Calculated properties

substitutional As at the Ti site 2.8 Å below the Si/Ti-terminated C54-TiSi2(131) surface, cell edges a₀ < b₀ < c₀, As sits off the site in the optimized structure by rev-vdW-DF2 (remark: this method missed its lab check on pure metals; metastable, as a structure with a displaced host atom lies lower) → E_subst for As replacing Ti, with μ(As) = E(AsH3, gas) − (3/2)E(H2, gas) and μ(Ti) = E(solid Ti) per atom 3.03 eV, segregation energy E_seg with respect to the same type of site at a depth of 4.6 Å (negative if this site is favoured) -0.06 eV
stepped Mo(321) with one Mo atom at a depth of 2.3 Å replaced by Br by r2SCAN+rVV10 on rescaled rev-vdW-DF2 geometries (remark: the same calculation in rev-vdW-DF2 missed its lab check on pure metals) → substitutional formation energy E_f (μ_Br from gaseous HBr minus 1/2 H2, μ_Mo from bulk solid Mo) 4.21 eV, segregation energy E_seg with respect to the same type of site at a depth of 4.0 Å (negative if this site is favoured) 0.20 eV
Mg_Cu defect 1.8 Å below the Cu(100) surface by BEEF-vdW on rescaled rev-vdW-DF2 geometries (remark: the same calculation in rev-vdW-DF2 missed its lab check on pure metals) → Mg_Cu defect formation energy with chemical potentials from solid Mg and solid Cu -0.18 eV, segregation energy E_seg with respect to the same type of site at a depth of 5.4 Å (negative if this site is favoured) -0.01 eV
substitutional Mo at a top-layer Al site of the Al/Co-terminated CoAl(110) surface by r2SCAN+rVV10 on rescaled rev-vdW-DF2 geometries (remark: the same calculation in rev-vdW-DF2 missed its lab check on pure metals; the slab may have a lower magnetic state) → Mo_Al defect formation energy with chemical potentials from solid Mo and solid Al 1.64 eV, segregation energy E_seg with respect to the same type of site at a depth of 4.1 Å (negative if this site is favoured) -0.39 eV
I_Ni defect 4.0 Å beneath the Ni/Si-terminated (111) surface of NiSi, indices refer to a cell with b < a < c by BEEF-vdW on rescaled rev-vdW-DF2 geometries (remark: the same calculation in rev-vdW-DF2 missed its lab check on pure metals; metastable, as a structure with a displaced host atom lies over 1 eV lower) → E_sub (I from HI(g) − ½ H2(g), Ni to FM bulk Ni) 6.01 eV
B in place of one Ir atom 1.8 Å below the Ir(100) surface, B relaxes off the site by rev-vdW-DF2 (remark: this method missed its lab check on pure metals; the real surface reconstructs, unlike this one) → E_subst for B replacing Ir, with μ(B) = E(BH3, gas) − (3/2)E(H2, gas) and μ(Ir) = E(solid Ir) per atom -0.90 eV, segregation energy E_seg with respect to the same type of site at a depth of 3.8 Å (negative if this site is favoured) -1.58 eV
Cl in place of one Mo atom 4.1 Å below the Si-terminated Mo3Si(110) surface by RPBE on rescaled rev-vdW-DF2 geometries (remark: the same calculation in rev-vdW-DF2 missed its lab check on pure metals) → substitutional formation energy E_f (μ_Cl from gaseous HCl minus 1/2 H2, μ_Mo from bulk solid Mo) 4.83 eV
Al_Mo in MoSi2(110) (tetragonal, Mo/Si termination, site depth 2.3 Å) by r2SCAN+rVV10 on rescaled rev-vdW-DF2 geometries (remark: the same calculation in rev-vdW-DF2 missed its lab check on pure metals) → Al_Mo defect formation energy with chemical potentials from solid Al and solid Mo 3.06 eV, segregation energy E_seg with respect to the same type of site at a depth of 4.6 Å (negative if this site is favoured) -0.44 eV
single Ga impurity on a lattice site in the uppermost plane of the stepped (10-15) surface of Ru by r2SCAN+rVV10 on rescaled rev-vdW-DF2 geometries (remark: the same calculation in rev-vdW-DF2 missed its lab check on pure metals) → E_subst for Ga replacing Ru, with μ(Ga) = E(GaH3, gas) − (3/2)E(H2, gas) and μ(Ru) = E(solid Ru) per atom -3.59 eV, segregation energy E_seg with respect to the same type of site at a depth of 3.9 Å (negative if this site is favoured) -1.83 eV
Si-terminated TaSi2(10-12) slab with Cu substituted at one Si site 4.2 Å below the surface by rev-vdW-DF2 (remark: this method missed its lab check on pure metals) → Cu_Si defect formation energy with chemical potentials from solid Cu and solid Si 1.28 eV
P substituting for one Si atom at a depth of 4.2 Å in Si-terminated RhSi(011) (MnP structure), indices refer to a cell with b < a < c by BEEF-vdW on rescaled rev-vdW-DF2 geometries (remark: the same calculation in rev-vdW-DF2 missed its lab check on pure metals) → E_subst for P replacing Si, with μ(P) = E(PH3, gas) − (3/2)E(H2, gas) and μ(Si) = E(solid Si) per atom 0.02 eV
Al/Rh-terminated RhAl(110) with one Rh atom 4.3 Å below the surface replaced by P by r2SCAN+rVV10 on rescaled rev-vdW-DF2 geometries (remark: the same calculation in rev-vdW-DF2 missed its lab check on pure metals) → E_subst for P replacing Rh, with μ(P) = E(PH3, gas) − (3/2)E(H2, gas) and μ(Rh) = E(solid Rh) per atom 3.73 eV
Br in place of one N atom 4.3 Å below the TiN(100) surface by BEEF-vdW on rescaled rev-vdW-DF2 geometries (remark: the same calculation in rev-vdW-DF2 missed its lab check on pure metals) → substitution energy (Br taken from gaseous HBr minus ½ H2, N returned to gaseous NH3 minus 3/2 H2) 6.36 eV
N in place of one Ti atom 1.3 Å below the Al-terminated γ-TiAl(110) surface, indices of the four-atom cell, N relaxes off the site by BEEF-vdW on rescaled rev-vdW-DF2 geometries (remark: the same calculation in rev-vdW-DF2 missed its lab check on pure metals) → E_subst for N replacing Ti, with μ(N) = E(NH3, gas) − (3/2)E(H2, gas) and μ(Ti) = E(solid Ti) per atom 0.91 eV, segregation energy E_seg with respect to the same type of site at a depth of 4.2 Å (negative if this site is favoured) 0.16 eV
P_Al defect 4.9 Å beneath the Al/Sc-terminated (111) surface of Al3Sc by BEEF-vdW on rescaled rev-vdW-DF2 geometries (remark: the same calculation in rev-vdW-DF2 missed its lab check on pure metals) → E_subst for P replacing Al, with μ(P) = E(PH3, gas) − (3/2)E(H2, gas) and μ(Al) = E(solid Al) per atom -0.10 eV
Br_Rh defect 4.3 Å below the Rh(111) surface by RPBE on rescaled rev-vdW-DF2 geometries (remark: the same calculation in rev-vdW-DF2 missed its lab check on pure metals) → substitutional formation energy E_f (μ_Br from gaseous HBr minus 1/2 H2, μ_Rh from bulk solid Rh) 3.67 eV
substitutional P at the Co site 0.7 Å below the Si-terminated CoSi2(111) surface by RPBE on rescaled rev-vdW-DF2 geometries (remark: the same calculation in rev-vdW-DF2 missed its lab check on pure metals; the thin clean slab is slightly more stable with its upper planes slid) → substitution energy ΔE_sub (P source: PH3 gas minus 3/2 H2, Co sink: bulk ferromagnetic Co) 0.94 eV, segregation energy E_seg with respect to the same type of site at a depth of 3.8 Å (negative if this site is favoured) -0.71 eV
Si in place of one N atom 4.8 Å below the N-terminated ε-TaN(10-11) surface by rev-vdW-DF2 (remark: this method missed its lab check on pure metals) → substitution energy (Si taken from solid Si, N returned to gaseous NH3 minus 3/2 H2) 5.76 eV
substitutional Mg at the Nb site 0.7 Å below the Si-terminated NbSi2(10-12) surface by RPBE on rescaled rev-vdW-DF2 geometries (remark: the same calculation in rev-vdW-DF2 missed its lab check on pure metals) → Mg_Nb defect formation energy with chemical potentials from solid Mg and solid Nb 1.02 eV, segregation energy E_seg with respect to the same type of site at a depth of 4.1 Å (negative if this site is favoured) -1.85 eV
In_W defect 2.2 Å below the W(110) surface by rev-vdW-DF2 (remark: this method missed its lab check on pure metals) → E_subst for In replacing W, with μ(In) = E(InH3, gas) − (3/2)E(H2, gas) and μ(W) = E(solid W) per atom -0.03 eV, segregation energy E_seg with respect to the same type of site at a depth of 4.4 Å (negative if this site is favoured) 0.15 eV
substitutional B at the Si site 5.4 Å below the Sc-terminated ScSi(010) surface, axes c < a < b by BEEF-vdW on rescaled rev-vdW-DF2 geometries (remark: the same calculation in rev-vdW-DF2 missed its lab check on pure metals; run without spin, though it may be magnetic) → E_subst for B replacing Si, with μ(B) = E(BH3, gas) − (3/2)E(H2, gas) and μ(Si) = E(solid Si) per atom 0.06 eV
substitutional Ag on the W site in amorphous W4N, average over sites by RPBE on r2SCAN geometries (remark: not checked against measurements; a learned potential made the glass) → ΔE_sub, reference: bulk Ag, bulk W 1.73 eV
Ga on W's site in amorphous WN, mean over sites by DFT-r2SCAN (remark: not checked against measurements; a learned potential made the glass) → ΔE_sub, reference: bulk Ga, bulk W 1.03 eV
single As impurity on a subsurface Co site 4.0 Å deep in ferromagnetic Co(0001) by r2SCAN+rVV10 on rescaled rev-vdW-DF2 geometries (remark: the same calculation in rev-vdW-DF2 missed its lab check on pure metals) → substitution energy ΔE_sub (As source: AsH3 gas minus 3/2 H2, Co sink: bulk ferromagnetic Co) -0.52 eV